Simulation summary

MnFe (space group Pmmn)
functional: DFT (PBEsol)
cell length a: 2.445 angstrom
b-axis length: 3.882 angstrom
unit-cell parameter c: 4.234 angstrom
ρ$_{calc}$: 9.158 g/cm³
average distance from each atom to its closest neighbor: 2.396 angstrom
average distance d$_{avg}$ from Fe to the 12 nearest atoms: 2.420 angstrom

Hf$_{2}$TiSnC$_{4}$ (space group P3m1)
functional: MACE-MPA-0+D3(BJ) (machine-learned potential)
bulk elastic modulus: 134 GPa

CuSi (space group Immm), at 10 GPa
functional: DFT (r2SCAN)
remark: doubtful
average Fermi velocity: 8.411 10⁵ m/s

ordered Cs$_{0.5}$Li$_{0.5}$CuBr$_{2}$ (space group I222), -0.5% axial strain in the [100] direction
functional: PBEsol+D3(BJ)
computed direct band gap: 2.617 eV

Rb$_{2}$CaMgSb$_{2}$ (space group P$\bar{4}$m2)
functional: optB88-vdW
remark: doubtful: it includes the strain energy of another functional's geometry
E$_{form}$: -0.85 eV atom⁻¹

CsNa$_{2}$InCl$_{6}$ (space group R3)
functional: optB88-vdW
remark: doubtful: it includes the strain energy of another functional's geometry
E$_{form}$: -1.79 eV atom⁻¹

CaZnAsCl (space group R-3m)
functional: r2SCAN+D3(BJ)
electron band mass: 0.17 m_e

CsScTe$_{2}$ (space group Ama2)
functional: DFT (r2SCAN)
volume per atom: 50.4 Å³/atom